Computed values

Formula  System  Functional  Remark  Maximum stable charge state, q_max [e]  Lowest stable charge state [e]
ferroelectric LiTaO3  Y_Li  r²SCAN with HSE06 band edges  a further charge may be stable  2  1
cubic BN  Cl_i  r²SCAN with HSE06 band edges  a lower state may be missing; a further charge may be stable  1  -1